When tetragonal PbAgOBr (P4/nmm) is calculated with HISS, the computed E$_{gap}$ is 1.63 eV.
We ran r²SCAN on cubic Cu$_4$TaMg (F-43m) and found that its volume is 13.6 Å³/atom.
We ran GGA-PBEsol on Ag2ZnSiSe2Te2 (C2) (remark: doubtful: the gap is so narrow that the bands may be inverted) and found that its m$_e$* is 0.06 m₀.
We ran r²SCAN on tetragonal Al$_8$Ir (I4/mmm) (-1.5% biaxial strain in the (110) plane) and found that its volume is 14.9 Å³/atom.
When a sheet of ordered PbSe$_{0.5}$Te$_{0.5}$ is calculated with DFT-LDA (remark: doubtful), the ionisation energy is 4.63 eV.
We ran GGA-PBEsol on trigonal Ni$_4$PtRh$_5$ (P3m1) and found that its density of states within about 0.2 eV of the Fermi energy is 1.827 states/eV per atom, its degree of spin polarisation around E$_F$ is -19.59 % and its largest single-site spin moment (m$_{max}$) is 0.803 μB.
We ran AM05 on tetragonal Ga$_2$CuPSe$_2$ (I-4m2) and found that its computed E$_{gap}$ is 0.20 eV.
We ran HISS+SOC on L12 Ir$_3$Sc (Pm-3m) (at 2 GPa) and found that its computed E$_{gap}$ is 0.00 eV.